First-principles data

* HfZrSe3S (space group #156): HSE energy of formation -1.60 eV/atom
* MgHgTe2 (space group R-3m): r2SCAN+rVV10 energy of formation -0.45 eV/atom